DFT (r2SCAN) predicts that Sc4Sb2AsP in P2/m has a bulk modulus of 83 GPa.
DFT (r2SCAN) gives Mg4In7Bi in C2/m a bulk modulus of 42 GPa.